formula & space group & system & functional & remark & result & measured \\
\hline
NiSiO3 & R-3 & -0.75% uniaxial strain along [0001] & DD-RSH-CAM & - & largest spin moment on one atom 1.839 μB & - \\
C1 Ge3 Si2 Sn2 & Amm2, no. 38 & -4.5% axial strain in the [001] direction & LDA & doubtful: the k-mesh, or the interpolation on it, may be too coarse & density of states within about 0.2 eV of the Fermi level 0.158 states/eV per atom & - \\
B4PBiSb2 & R3m & - & GW (G₀W₀@HSE06) & - & computed smallest direct gap 1.019 eV & - \\
Ge4Si3C & Pm & -2.4% biaxial strain in the (100) plane & PET-OMat-S (machine-learned potential) & without LO-TO splitting & top optical phonon 581 cm-1 & - \\
O2 Si1 & C2, no. 5 & +1.5% strain along [100], no Poisson relaxation & r2SCAN & - & computed band gap 6.46 eV & unstrained O2 Si1 (phase not stated): band gap 9.0 eV (300 K) \\
Ag3 Pd5 & Cmmm, no. 65 & +1.6% strain along [010], no Poisson relaxation & rMS-RPBEl & - & density of states within about 0.2 eV of the Fermi level 0.815 states/eV per atom; energy relative to the unstrained cell 2.154 meV/atom; uniaxial stress, positive in tension 2.829 GPa & - \\
Ti3 W1 & Cmmm, no. 65 & - & r2SCAN & without LO-TO splitting & top optical phonon 188 cm-1 & - \\
Cd1 Pb2 Se4 Sn1 & R-3m, no. 166 & - & PET-OMat-S (machine-learned potential) & - & lowest optical phonon at the zone centre (negative if imaginary) 31.92 cm⁻¹ & - \\